Computed values

Q: What does r2SCAN, averaged at 300 K give for cubic BaO$_{3}$Ti (Pm$\bar{3}$m)?
A: The average hole effective mass is 1.96 m_0.

Q: What does r2SCAN+rVV10, averaged at 300 K give for hexagonal antiperovskite Ba$_{3}$NSb?
A: The average hole effective mass is 0.33 m_0.

Q: What does r2SCAN, averaged at 300 K give for α-Al$_{2}$O$_{4}$Sr?
A: The average hole effective mass is 6.95 m_0.

Q: What does r2SCAN+rVV10, averaged at 300 K give for N$_{2}$SrTh (R$\bar{3}$m)?
A: The average hole effective mass is 0.88 m_0.

Q: What does r2SCAN, averaged at 300 K give for CrS$_{3}$Sb (Pnma)?
A: The average hole effective mass is 0.90 m_0.

Task: estimate the r2SCAN, averaged at 300 K result for As$_{5}$CuGa$_{2}$Si$_{2}$ (C2).
Answer: average hole effective mass 0.29 m_0

Q: What does a calculation of effective masses (r2SCAN on HSE06's structure, without spin-orbit coupling) give for CuLaS$_{3}$Sr (Pnma)?
A: The average hole effective mass is 1.11 m_0, the electron density-of-states effective mass is 1.42 m_0, the lightest principal electron mass is 0.55 m_0, the heaviest principal electron mass is 2.26 m_0, the CB to CB+1 separation ΔE at the CBM k-point is 0.51 eV and the m*$_{DOS}$,h is 1.05 m_0.

Task: estimate the r2SCAN, averaged at 300 K result for α-SeSn (Pnma).
Answer: average hole effective mass 0.29 m_0
When it is measured, the hole mass is 0.15 m_e (orthorhombic, density-of-states).

Q: What does r2SCAN, averaged at 300 K give for orthorhombic Bi$_{2}$O$_{5}$Si (Cmc2$_{1}$)?
A: The average hole effective mass is 1.58 m_0.

Task: estimate the r2SCAN, averaged at 300 K result for AgAsHg$_{2}$O$_{4}$ (Pbam).
Answer: average hole effective mass 0.84 m_0

Task: estimate the r2SCAN+rVV10, averaged at 300 K result for ordered InI$_{0.5}$Cl$_{0.5}$ (R$\bar{3}$m).
Answer: average hole effective mass 0.30 m_0

Q: What does a calculation of effective masses (r2SCAN on HSE06's structure, without spin-orbit coupling) give for CuSbTe2 (P63mc)?
A: The average hole effective mass is 0.648 m_0, the electron density-of-states effective mass is 0.517 m_0, the lightest principal electron mass is 0.12 m_0, the heaviest principal electron mass is 0.27 m_0, the CB to CB+1 separation ΔE at the CBM k-point is 0.75 eV and the m*$_{DOS}$,h is 3.546 m_0.